Calculated properties

Crystal & Space group & Case & Theory & Remark & Result \\
\hline
Zr6GaP2 & P-62m & +3% biaxial strain in the (0001) plane & PBEsol & - & V/N 19.4 Å3/atom \\
C14H12O8S4 & P-1, no. 2 & - & HSE06+D3 & - & maximum first-shell C–neighbour separation r_max 1.484 Å \\
Sr2CuN2O8 & C2/m, no. 12 & - & PBEsol+DMFT & - & maximum PM-phase persistent d-shell moment 0.834 μB; max. d-shell μ_inst 0.930 μB \\
AgMnSnSe4 & Imma, no. 74 & - & r2SCAN & doubtful & bulk modulus K 60 GPa \\
C8H32N4O16P4 & I-4, no. 82 & at 2 GPa & rVV10 & - & frequency of the lowest Γ-point optical mode (negative values denote imaginary frequencies) 56.48 cm^-1 \\
Ba3Hf2Se7 & I4/mmm, no. 139 & - & PET-OMat-S (machine-learned potential) & - & G_VRH 25.21 GPa; Young's modulus (Voigt–Reuss–Hill average) 64.90 GPa; second-order elastic constant C11 101.6 GPa; second-order elastic constant C12 24.73 GPa; second-order elastic constant C13 29.20 GPa; second-order elastic constant C33 88.73 GPa \\
Rb4CuAu3O8 & Cm, no. 8 & at 0.5 GPa & r2SCAN & - & V/N 20.7 Å3/atom \\
LiScRhPt & F-43m, no. 216 & - & LAK & - & ΔHf -0.88 eV/atom \\